Calculated properties

At the HISS+SOC level, the (100) surface of Cu2AlBSe4 in I-4 (5.4 Å film) (remark: doubtful: the cells may differ in a second way, such as a distortion that only some of them made, so their differences needn't come from the stated change) shows a theoretical band gap of 2.17 eV.